Calculated properties

* Ge2Si (I-4m2), (001) biaxial strain, ε = +2%: MACE-MPA-0 (machine-learned potential) cell volume per atom 23 Å³ per atom
* Mg2Zn4SSe5 (P3m1), (0001) biaxial strain, ε = +0.8%: HSE06@PBE calculated energy gap 2.4 eV
* cadmium telluride (CdTe), (111) biaxial strain, ε = -1%: bond-order (force field) strain energy per atom 1.486 meV per atom, mean biaxial stress (tension positive) -0.703 GPa
* NaV3Fe2O8 (R3m): PBE+U ΔH_f -2.1 eV per atom
* ordered Sn0.25Ge0.5Si0.25O2 (Pmmm): HSE calculated direct gap E_g,dir 3.086 eV
* RhCo4Ni2 (R3m), (0001) biaxial strain, ε = +1.5%: GGA-PBE cell volume per atom 12 Å³ per atom
* lithium hydroxide (LiOH) (P4/nmm), under uniaxial strain of -1.5% in the [100] direction: PBE+D3(BJ) c 4.092 Å, theoretical density 1.602 g/cm³, average nearest-neighbor distance 1.291 Å, shortest center-to-vertex distance in the H coordination polyhedron 0.969 Å, longest H bond length in the first coordination shell 0.969 Å, average lateral strain 0.444 %; vs expt.: unstrained LiOH (P4/nmm): density 1.46 g/cm³ (293 K); unstrained LiOH (tetragonal, P4/nmm): a = 3.55, c = 4.35 Å
* NaAsNF (R3m): PET-MAD-S 1.6 (machine-learned potential) modulus of rigidity (Hill average) 30.00 GPa, Young's modulus (Voigt–Reuss–Hill average) 78.75 GPa, elastic tensor component C11 128.7 GPa, elastic tensor component C12 80.99 GPa, elastic tensor component C13 32.17 GPa, elastic tensor component C33 102.6 GPa
* KBaFe4As4 (C2/m), +2.25% biaxial strain in (100), no Poisson relaxation: GGA-PBEsol DOS within ~0.2 eV of E_F 0.831 states/eV per atom, spin polarization P close to the Fermi level -27.98 %, max. atomic spin moment m_s 1.263 μB, strain energy per atom 9.415 meV per atom, mean biaxial stress (tension positive) 3.358 GPa
* dhcp aluminum, (0001) biaxial strain, ε = +2%: revPBE calculated energy gap 0.0 eV; vs expt.: unstrained Al (Fm-3m): band gap 0 eV (a metal, no gap)
* Re2MoO9 (Cmmm): revTPSS (remark: doubtful) DOS within ~0.4 eV of E_F 0.296 states/eV per atom
* ordered In0.5Ga0.5Se (P-6m2): HSE06@PBE calculated energy gap 1.1 eV
* ordered Ti1.5Zr0.5NbN3 (P3m1), 4 GPa: GGA-PBE cell volume per atom 10 Å³ per atom
* CsCdCrF6 (Imma): PBE+U cell parameter a 7.711 Å, b 7.819 Å, c 10.81 Å
* Zn3S2Se (P6_3mc): Stillinger-Weber (force field) cell volume per atom 21 Å³ per atom
* AlB3N3P (Imm2), 6 GPa: HSE06@PBE calculated energy gap 1.6 eV